First-principles data

Task: estimate the DFT (PBEsol) result for neutral Se on the C site (Se_C) in C1 Mg1 Pb1 Se1 [R3m] (28-atom supercell, referenced to the pure elements).
Answer: formation enthalpy -5.33 eV

Q: What does PW91 give for Cl2 Cs1 Rb1 [P3̄m1]?
A: The computed bandgap is 5.07 eV.

Task: estimate the SevenNet-l3i5 (machine-learned potential) result for Fe4Co3Ni [P4/mmm] (remark: doubtful: it relaxed to a cell whose proportions differ from the given one's by over 8%).
Answer: arithmetic mean of the Voigt and Reuss shear moduli 69.78 GPa, Hill-averaged Young's modulus 185.8 GPa, elastic stiffness constant C11 220.2 GPa, elastic stiffness constant C12 136.6 GPa, elastic stiffness constant C13 182.8 GPa and elastic stiffness constant C33 262.5 GPa

Q: What does MACE-MPA-0+D3(BJ) (machine-learned potential) give for a neutral Li interstitial in InGaAl2P4 [P-42m] (32-atom cell, from the pure elements)?
A: The formation enthalpy is -0.22 eV.

Task: estimate the DFT (PBEsol) result for the (110) face of Ru2 Si1 Zn1 [P4/mmm] (8.2 Å thin film).
Answer: surface energy per unit area 2.21 J m⁻²

Q: What does DFT (PBE) give for C3 Nb2 Ta1 [P3̄m1]?
A: The density of electronic states g(E) within roughly 0.4 eV on either side of the Fermi level is 0.347 states/eV per atom.

Q: What does PBE+D3(BJ) give for a substitutional Sn impurity at the Bi site (Sn_Bi) in Bi1 S4 Ta1 [P6̄m2] (1 out of 4)?
A: The density of electronic states g(E) within roughly 0.4 eV on either side of the Fermi level is 0.599 states/eV per atom.

Task: estimate the DFT (PBE) result for a substitutional Sb impurity at the Te site (Sb_Te) in Cd2 Se1 Te1 [P3m1] (1 out of 9).
Answer: cell parameter a 4.517 Å, c-axis length 7.471 Å, average distance from the impurity site to the 4 nearest atoms 2.782 Å and atomic volume change ΔΩ/Ω0 -0.235 %

Q: What does DFT-LDA give for rhombohedral FeF₃ [R3̄c] ((0001) biaxial strain, ε∥ = +1.5%)?
A: The largest local spin magnetic moment μ_spin is 3.939 μB.
As measured, unstrained FeF3 (rhombohedral, R-3c) has an ordered moment of 4.45 μB (for Fe, neutron diffraction).

Q: What does PET-OMat-S (machine-learned potential) give for the (010) face of Cu5 Ni1 [C2/m] (11.3 Å thin film)?
A: The surface energy per unit area is 1.75 J m⁻².

Q: What does WC give for a film, in (001) orientation, of Al2 Ti1 (film thickness ~12 Å)?
A: The total DOS at the Fermi energy is 0.382 states/eV per atom.

Q: What does RPBE give for a film, in (110) orientation, of Hf1 Zn1 Zr1 (thickness ≈ 9 Å, Cd substituted for the outermost Zn)?
A: The computed bandgap is 0.00 eV.